Task: estimate the r2SCAN meta-GGA result for Y2Co3Ru3B4 in P2/m.
Answer: plasma frequency 3.14 eV, rms Fermi velocity 3.18 ×10⁵ m/s, resistivity times mean free path 17.6 ×10⁻¹⁶ Ω m², lowest plasma frequency 2.58 eV, highest plasma frequency 3.89 eV and resistivity times mean free path along best axis 12.3 ×10⁻¹⁶ Ω m²

Task: estimate the r2SCAN meta-GGA result for the Ba-Mg-Zn compound Ba2Mg12Zn7 in P-6, #174.
Answer: plasma frequency 3.85 eV, rms Fermi velocity 5.74 ×10⁵ m/s, resistivity times mean free path 20.3 ×10⁻¹⁶ Ω m², lowest plasma frequency 3.01 eV, highest plasma frequency 5.12 eV and resistivity times mean free path along best axis 11.8 ×10⁻¹⁶ Ω m²

Q: What does r2SCAN meta-GGA give for Ti3NbIn2 in P-3m1?
A: The plasma frequency is 2.57 eV, the rms Fermi velocity is 2.55 ×10⁵ m/s, the resistivity times mean free path is 19.8 ×10⁻¹⁶ Ω m², the lowest plasma frequency is 2.49 eV, the highest plasma frequency is 2.61 eV and the resistivity times mean free path along best axis is 19.3 ×10⁻¹⁶ Ω m².

Task: estimate the r2SCAN meta-GGA result for the Dy-Co-Ga compound Dy2Co3Ga9 in Cmcm, #63.
Answer: plasma frequency 2.90 eV, rms Fermi velocity 3.75 ×10⁵ m/s, resistivity times mean free path 23.5 ×10⁻¹⁶ Ω m², lowest plasma frequency 2.23 eV, highest plasma frequency 3.25 eV and resistivity times mean free path along best axis 19.1 ×10⁻¹⁶ Ω m²